Calculated properties

r2SCAN meta-GGA predicts that a neutral Sb vacancy in Pt2SnSb2Te [P21, monoclinic] (Sb-rich) has a formation enthalpy of 1.79 eV.